GGA-PBEsol gives SrAlInSnO₆ in R3 an elastic Debye temperature of 481.1 K.
PET-OMAD-S+D3(BJ) (machine-learned potential) gives Tl₃Ga₃SeS₂Te₃ in P1 (P = 2 GPa) a volume of 23.0 Å³/atom.
revTPSS predicts that RhPdO₂ delafossite (-3% [112̄0] uniaxial strain, lateral dimensions fixed) has a density of states within about 0.2 eV of the Fermi level of 0.141 states/eV per atom.
MACE-MPA-0 (machine-learned potential) predicts that Ca₃Ag₂Ga in P4/mmm has a volume of 25.5 Å³/atom.
SevenNet-l3i5 (machine-learned potential) predicts that monoclinic gallium oxide ((001)-plane biaxial strain: -1%) has an energy relative to the unstrained cell of 2.164 meV/atom and a mean in-plane stress, positive in tension of -3.173 GPa.
GGA-PBEsol gives BaZnOTe in P6₃mc a mean electron effective mass of 0.18 m_e.
HLE16 predicts that hafnon (hafnium silicate) has a calculated smallest direct gap of 5.557 eV.
r²SCAN predicts that Na5InO4 in C2/m has a density of 3.169 g/cm³, a mean distance to the nearest neighbour of 2.211 Å, a lattice constant a of 5.495 Å, a lattice constant b of 10.72 Å, a lattice constant c of 5.451 Å and a β of the conventional cell of 106.5 °.
GGA-PBEsol predicts that Lu2SnSe in R-3m (on the lattice of La2SnSe) has a resistivity times mean free path, ρλ (in the basal plane) of 61.66 10⁻¹⁶ Ω m² and a resistivity times mean free path, ρλ (along c) of 85.37 10⁻¹⁶ Ω m².
DFT-LDA gives YTlGeCl₆ in P312 a bulk modulus of 24 GPa.
HSE predicts that Pb₂Ge₃C in Imm2 (remark: without LO-TO splitting) has a highest zone-center phonon frequency of 599 cm-1.
GGA-PBEsol gives RbYIn₂Br₆ in R3 (remark: without LO-TO splitting) a highest zone-center phonon frequency of 180 cm-1.
MACE-MPA-0 (machine-learned potential) gives Mg₂NbCu₃ in P4/mmm a bulk modulus of 82 GPa.
GGA-PBEsol predicts that Cs2Ba2BiSb in P-4m2 has an elastic constant C33 of 28.96 GPa, an elastic constant C44 of 3.75 GPa, a Poisson's ratio (Hill average) of 0.359, a longitudinal speed of sound in a polycrystal of 2.270 km/s, a transverse speed of sound in a polycrystal of 1.065 km/s and an elastic Debye temperature of 96.13 K.
GGA-PBEsol gives CdZn5Se2Te4 in P3m1 a bulk modulus of 52 GPa.
vdW-DF2 predicts that Li2LuO6I in R-3 (at 8 GPa) has a calculated band gap of 1.42 eV.